{"formula": "monoclinic ZrO2", "case": "Hg dopant on a Zr site, total spin moment of 0 μB in the 0 charge state and 1 μB in the -1 charge state, with a metastable structure in the -1 charge state", "xc": "HISS", "remark": "one charge is never the lowest (negative U); this method missed its lab check", "acceptor ionization energy (0/−1) [eV]": 4.77, "transition level ε(0/−1) measured down from the CBM [eV]": 1.37}
{"formula": "Li2AuBi", "sg": "F-43m", "case": "r2SCAN-optimized geometry", "xc": "PBEsol + Boltzmann transport with a constant mean free path", "remark": "the same calculation in r2SCAN missed its lab check; the lattice has imaginary phonons at 295 K in one or more functionals", "Hall carrier density at 295 K from the absolute value of the average Hall coefficient [×10²² cm⁻³]": 1.25, "μH/λ at 295 K (mean free path λ in nm) [cm2/V·s]": 1.47}
{"formula": "model 4 of the polar SiO2/4H-SiC interfaces", "case": "C atom (bonded to 1 N at 1.57 Å and 3 Si at 1.93 to 1.96 Å; bonded to the added N; 1.3 Å into the 4H-SiC from the interface at the Si face (0001) of 4H-SiC) at a C dangling bond (backed by three C, a C on a Si site of the top layer) with N in place of the C (charge 0; 0.9 Å into the 4H-SiC from the interface at the Si face (0001) of 4H-SiC) in a stack", "xc": "HSE", "remark": "one small model of the interface", "ground-state IAO charge of C [e]": -0.67}
{"formula": "B2 TiRu", "sg": "Pm-3m", "case": "r2SCAN structure", "xc": "PBEsol + Boltzmann transport with a constant relaxation time", "remark": "the same calculation in r2SCAN missed its lab check on Hall coefficients for a constant mean free path", "low-field Hall coefficient R0 at T = 295 K [×10⁻¹⁰ m³/C]": 4.14}
{"formula": "GaN", "sg": "P63mc", "case": "threading edge (a-type) dislocation, Burgers vector 1/3⟨11-20⟩, line along [0001], glide plane (1-100), core structure: 8 ring, dipole array with cores 18 Å apart", "xc": "r²SCAN", "remark": "not checked against measurements", "minimum bond angle at the core [degrees]": 90, "largest bond angle in the core [degrees]": 129, "minimum relative change in atomic Voronoi volume at the dislocation core, relative to bulk [%]": -8.3, "max[(V_Voronoi − V_bulk)/V_bulk] over core atoms [%]": 15.6}
{"formula": "gaseous AlH(OSiMe3)⁻", "case": "singlet, anion of: hydrido(trimethylsiloxo)aluminium", "xc": "ωB97X-D3(BJ)", "zero-point energy correction [eV]": 3.278}
{"formula": "isolated neutral Ba–Hg diatomic system", "case": "lowest-lying state found, central collision (b = 0), energy in the centre-of-mass frame", "xc": "scalar-relativistic CCSD(T)", "remark": "not checked against measurements", "classical turning point at 1 eV [angstrom]": 2.826, "classical turning point at 3 eV [angstrom]": 2.405, "classical turning point at 10 eV [angstrom]": 1.975, "classical turning point at 30 eV [angstrom]": 1.635, "classical turning point at 100 eV [angstrom]": 1.310, "classical turning point at 300 eV [angstrom]": 1.049}
{"formula": "clean TiN(100)", "case": "reaction RuO4 → RuO3* + O* at a full inhibitor layer of ethanethiol (bound by EtSH → C2H5S* + ½ H2; 5.0 per nm²), less one molecule per cell,, 1.78 nm² supercell", "xc": "r2SCAN+rVV10", "remark": "its electronic state is in doubt; other bonds change too; the inhibitors move aside, over an unknown barrier", "qB(reacting Ti, TS) from Bader charge analysis [e]": 1.92, "qB(reacting Ru, TS) from Bader charge analysis [e]": 1.29, "qB(reacting O, TS) from Bader charge analysis [e]": -1.07}
{"formula": "thermal ALD of Mo on Mo(110) from MoO2Cl2, then CO", "case": "doses: 10 Pa for 2 s then 100 Pa for 10 s, with 5 s purges", "xc": "a mean-field microkinetic model on optB88-vdW//rev-vdW-DF2 (worse than guessing on published processes)", "remark": "this model missed its lab check; saturation is unsure, as dense layers rebuild the surface; no growth of Mo, with solid MoO2 favoured; that may be false, as this functional puts deposition too far uphill", "net GPC (Mo, 200 °C) [atoms/nm²]": 0.00}
{"formula": "GaN (000-1) face covered with adsorbed hydrogen", "case": "neutral Si atom on Ga's site, fractional H surface coverage 0.75, slab supercell with 1.05 nm² surface area per side", "xc": "r2SCAN+rVV10", "remark": "the polar slab has an unscreened field", "mean length of the Si atom's bonds to the host (in the fourth atomic layer) [Å]": 1.78, "mean bond length ⟨d(Si–host)⟩ for Si at a site in the 6th atomic layer [angstrom]": 1.78}
{"formula": "4H-SiC", "case": "Ni interstitial, spin magnetic moments of 1 and 0 μB in charge states +1 and 0, respectively", "xc": "HISS", "remark": "such values missed their lab check", "Franck–Condon shift dFC in charge state +1, from the geometry of charge state 0 [eV]": 0.44, "Huang–Rhys S of the final charge state +1 after a vertical transition at the geometry of charge state 0": 8.8, "effective phonon energy at charge +1, +1/0 configuration coordinate [meV]": 43, "Franck–Condon shift dFC in charge state 0, from the geometry of charge state +1 [eV]": 0.48, "Huang–Rhys S of the final charge state 0 after a vertical transition at the geometry of charge state +1": 9.0, "effective phonon energy at charge 0, +1/0 configuration coordinate [meV]": 47}
{"formula": "α-Al2O3", "sg": "R-3c", "case": "Pt interstitial", "xc": "DD-RSH-CAM", "remark": "this charge state isn't settled", "nearest-neighbour distance dNN of Pt (neighbour: O), charge +4 [angstrom]": 1.95, "nearest-neighbour distance dNN of Pt (neighbour: O), charge +3 [angstrom]": 1.98, "nearest-neighbour distance dNN of Pt (neighbour: O), charge +2 [angstrom]": 2.11, "nearest-neighbour distance dNN of Pt (neighbour: O), charge +1 [angstrom]": 2.02, "nearest-neighbour distance dNN of Pt (neighbour: O), charge 0 [angstrom]": 1.92, "nearest-neighbour distance dNN of Pt (neighbour: O), charge -2 [angstrom]": 2.22}
{"formula": "gas-phase reaction SiH2I2 → SiH2I + I", "xc": "r2SCAN-D4//PBE0-D3(BJ)", "bond dissociation energy at 298 K (as an enthalpy) [kJ mol⁻¹]": 284.9}
{"formula": "Ru(0001) (clean surface)", "case": "bis(ethylcyclopentadienyl)ruthenium adsorbed on a full inhibitor layer of trichloro(propyl)silane (bound by Si(nPr)Cl3 → SiC3H7Cl* + 2 Cl*; 1.3 per nm²), 1.57 nm² supercell", "xc": "optB88-vdW//r2SCAN+rVV10", "remark": "not checked against measurements", "ΔE_ads for the molecularly adsorbed state (negative = stable) [eV]": -1.48}
{"formula": "a-GaZnO (Ga:Zn = 1:2)", "case": "O atom (neighbours Ga at 1.87 Å (which has 4 O), Ga at 1.95 Å (6 O), Zn at 2.06 Å (4 O), Zn at 2.08 Å (4 O); 3.28 Å from the defect) at an O vacancy (charge +1; the missing O was bonded to 2 Ga and 1 Zn; nearest metals Zn at 1.8 Å, Ga at 1.9 Å, Ga at 2.3 Å, Zn at 2.8 Å and Ga at 3.4 Å)", "xc": "HSE06 on r2SCAN geometries", "remark": "not checked against measurements; a learned potential made the glass; it may ionize in a larger cell; this form is never the stable one in HSE06", "A_iso(¹⁷O) [MHz]": -39.8, "¹⁷O hyperfine coupling Axx (smallest-magnitude principal value) [MHz]": -33.0, "intermediate-magnitude principal value of the ¹⁷O hyperfine tensor [MHz]": -33.1, "principal ¹⁷O hyperfine coupling constant of largest magnitude [MHz]": -53.3}
{"formula": "interstitial H in amorphous In-Ga-Zn oxide (In:Ga:Zn = 1:1:2)", "case": "162-atom sample no. 2", "xc": "HSE", "remark": "a learned potential made the glass; the activation energy is too high, to judge by measurements", "long-range diffusion barrier relative to the most stable site, q = +1 [eV]": 1.17}
{"formula": "Zr-substituted rutile TiO2 (1 Zr_Ti per 8-f.u. cell)", "case": "film orientation: (110), biaxial strain: 0%, SG: C2/m", "xc": "DFT-LDA", "remark": "not checked against measurements; for one orientation of the dopants", "strain energy relative to the unstrained cell [meV per formula unit]": 0.0, "mean in-plane stress (positive for tension) [GPa]": 0.0}
{"formula": "(3-aminopropyl)triethoxysilane adsorbed on α-cristobalite SiO2(101) with 2.4 OSiMe3 and 2.4 OH per nm²", "case": "not dissociated, surface concentration 0.61E14 cm-2", "xc": "r2SCAN+rVV10", "remark": "one of several forms of this termination", "shortest H···N hydrogen-bond distance (surface O-H donor) [angstrom]": 1.52}
{"formula": "initially bare Cu(111), then modified (added Cl: 6.1 per nm²)", "case": "recoil ejection of Cl from the surface, kick along the outward normal to the Cl atom, which has 3 Cl-Cu bonds to the surface and is outermost, 0.66 nm² cell at 0 K, one trajectory after a recoil of 3.812 eV", "xc": "r2SCAN molecular dynamics", "potential energy gained by the system at time 13.27 fs [eV]": 0.70, "potential energy gained by the system at time 24.9 fs [eV]": 1.48, "potential energy gained by the system at time 41.75 fs [eV]": 2.25, "potential energy gained by the system at time 63.04 fs [eV]": 2.79, "potential energy gained by the system at time 84.55 fs [eV]": 3.02}
{"formula": "zinc-blende AlAs", "case": "B dopant on an As site, defects of charge -2, ignoring scattering from mobile carriers", "xc": "HSE06 (partly with r2SCAN force constants) + T-matrix and Boltzmann transport", "remark": "the same calculation in r2SCAN missed its lab check on dopants that give free carriers; the defect's scattering is probably a little low", "defect concentration for a 10% reduction in lattice thermal conductivity at 300 K [per cm³]": 6.9e+18, "defect concentration for a 50% reduction in lattice thermal conductivity at 300 K [per cm³]": 1.1e+20}
{"formula": "an isolated pair of neutral Si and Ti atoms", "case": "lowest electronic state found, relative to the separate atoms", "xc": "scalar-relativistic CCSD(T)", "remark": "not checked against measurements", "pair potential V(r) at r = 2 Å [eV]": -1.205}
{"formula": "ZnO:Ga (P6_3mc, N_Ga = 8.8×10²⁰ cm⁻³, substitutional on 2.08% of the Zn sublattice)", "case": "periodic charge-neutral doping, pristine r2SCAN lattice constants", "xc": "r²SCAN", "remark": "not checked against measurements", "difference in Fermi level depth in the conduction band (with SOC minus without, undoped host, rigid bands, equal electron count) [eV]": 0.000}
{"formula": "an extra W atom in amorphous Ti38B25N37", "case": "relaxed from the largest voids, mean over sites", "xc": "r²SCAN", "remark": "a learned potential made the glass", "q_Bader(W) at the lowest-barrier saddle point [e]": 0.90, "atomic volume of W from Bader analysis, saddle point of the easiest hop [Å^3]": 16.1, "magnetic moment of W at the saddle point of the lowest-barrier hop [Bohr magnetons]": 0.0, "distance between W and the closest neighboring atom at the saddle point of the lowest-barrier jump [angstrom]": 2.00}
{"formula": "InGaZnO4", "sg": "P2/m", "case": "Li-Si pair (Li_Zn–Si_Ga), Ga and Zn ordered in rows, charge +1, spin 1/2, about C1 symmetry, nucleus: Ga with 4 O at 1.84 to 1.87 Å, 2.66 Å from the atom with the most spin", "xc": "PBEsol on HSE06 geometries", "remark": "the isotropic part lacks core polarization", "A_iso(⁶⁹Ga) [MHz]": -20.1, "⁶⁹Ga anisotropic hyperfine parameter b (A∥ = a + 2b) [MHz]": -0.08}